First-principles data

## SnPtS3Te (Cm), neutral Te-on-Sn antisite (site 2 of 2), 24-atom cell, from the pure elements
MS-B86bl results
remark: doubtful: it includes the strain energy of another functional's geometry
energy of formation: 1.62 eV

## ZnPd6Mo (P4/mmm), neutral missing molybdenum atom, 32-atom cell, from the pure elements
HSE06 hybrid DFT results
remark: doubtful: it includes the strain energy of another functional's geometry
energy of formation: 1.29 eV